DFT results

formula	case	method	remark	¹⁷O quadrupole coupling constant (C_Q) [MHz]
amorphous InGaZnO4	O atom (bonded to 1 Ga and 3 Zn; 2.62 Å from the defect) at an O vacancy holding one H (charge -1; as H on metal; the missing O was bonded to 1 In, 1 Ga and 2 Zn; nearest metals Ga at 1.7 Å, Zn at 2.0 Å, Zn at 2.4 Å, In at 3.1 Å and Ga at 3.2 Å)	HSE06 on r2SCAN geometries	such values missed their lab check; a learned potential made the glass; it may ionize in a larger cell; metals trap two of the electrons, and in HSE06 such forms are almost never as stable as charge +1; the sign means little, as η is near 1	-1.68